DFT results

Co3Ni4 (R3) was studied in PET-OMat-S (machine-learned potential), where its ΔEf equals 0.00 eV atom⁻¹.
Within MACE-MPA-0 (machine-learned potential), Nb2Re2S5Te3 (P3m1) (remark: doubtful: it includes the strain energy of another functional's geometry) is found to have a ΔEf of -0.46 eV atom⁻¹.
Sn3Pb3C4Ge2 (Pmm2) was studied in r2SCAN (remark: doubtful: it includes the strain energy of another functional's geometry), where its ΔEf equals 0.90 eV atom⁻¹.
Within r2SCAN, K2WF6 (P-62m) is found to have a ΔEf of -2.49 eV atom⁻¹.
TaNb5W4Mo2 (I4mm) was studied in PBEsol, where its ΔEf equals -0.09 eV atom⁻¹.
Nb4B2SnSe (P-6m2) was studied in MS-PBEl (remark: doubtful: it includes the strain energy of another functional's geometry), where its ΔEf equals -0.60 eV atom⁻¹.
CsInZnSe2 (Cmme) was studied in PBEsol, where its ΔEf equals -0.62 eV atom⁻¹.
SrPbNb4O12 (P2/m) was studied in PBEsol, where its ΔEf equals -2.72 eV atom⁻¹.
Within mBEEF, CsMg4SbAs2 (P4/mmm) is found to have a ΔEf of -0.69 eV atom⁻¹.
Within r2SCAN+rVV10, C6H2Cl2N2O (P2_12_12_1) (remark: doubtful: it includes the strain energy of another functional's geometry) is found to have a ΔEf of 0.04 eV atom⁻¹.
Ba3SiSe (Imma) was studied in TM (remark: doubtful: it includes the strain energy of another functional's geometry), where its ΔEf equals -0.91 eV atom⁻¹.
Within PBEsol, CaCuOTe (P4/nmm) is found to have a ΔEf of -1.15 eV atom⁻¹.
Within r2SCAN+rVV10, Pd4AgGa (Cmmm) is found to have a ΔEf of -0.31 eV atom⁻¹.
Within WC, CrVMoN3 (P3m1) (remark: doubtful: it includes the strain energy of another functional's geometry) is found to have a ΔEf of -0.70 eV atom⁻¹.
Within r2SCAN, Ga2B4AsSb5 (Pmm2) is found to have a ΔEf of 0.23 eV atom⁻¹.
Within r2SCAN, TiZnGa (P6_3/mmc) is found to have a ΔEf of -0.39 eV atom⁻¹.
CuCdAlS3 (Cm) was studied in r2SCAN, where its ΔEf equals -0.89 eV atom⁻¹.
Within HSE06, Ba2TlNbO6 (C2/m) is found to have a ΔEf of -2.47 eV atom⁻¹.
Within BEEF-vdW, FePt6In (P4/mmm) is found to have a ΔEf of -0.27 eV atom⁻¹.
Within PET-OMat-S (machine-learned potential), Mg2ScAg (I4/mmm) is found to have a ΔEf of -0.16 eV atom⁻¹.
Within MACE-MPA-0 (machine-learned potential), Sn2ZrO4 (P4_2/mbc) is found to have a ΔEf of -2.28 eV atom⁻¹.
Within PBEsol, Be2Si2P3Sb (C2) is found to have a ΔEf of -0.23 eV atom⁻¹.
PbGe2Se3 (P2_1/m) was studied in r2SCAN (remark: doubtful: it includes the strain energy of another functional's geometry), where its ΔEf equals -0.22 eV atom⁻¹.
TaMoSi3C5 (P3m1) was studied in PBEsol, where its ΔEf equals 0.04 eV atom⁻¹.
Ti2Pd3Au4 (C2/m) was studied in PET-MAD-S 1.6 (machine-learned potential), where its ΔEf equals -0.47 eV atom⁻¹.
Within TM, TaTiNbMo3 (P2/m) (remark: doubtful: it includes the strain energy of another functional's geometry) is found to have a ΔEf of -0.08 eV atom⁻¹.
Zn2InAl3O8 (Cm) was studied in MACE-MPA-0 (machine-learned potential), where its ΔEf equals -2.40 eV atom⁻¹.
Ti2Fe2Rh2SiAl (P-4m2) was studied in r2SCAN, where its ΔEf equals -0.71 eV atom⁻¹.
BaCu2GeS4 (I-42m) was studied in PBEsol, where its ΔEf equals -0.80 eV atom⁻¹.
Ca2Sc3GaB4O14 (R3) was studied in PBEsol, where its ΔEf equals -2.88 eV atom⁻¹.
C6H18Si2S (C2/c) was studied in r2SCAN+D3(BJ), where its ΔEf equals -0.30 eV atom⁻¹.
Cu4PtNi (Pm) was studied in MACE-MPA-0 (machine-learned potential), where its ΔEf equals -0.06 eV atom⁻¹.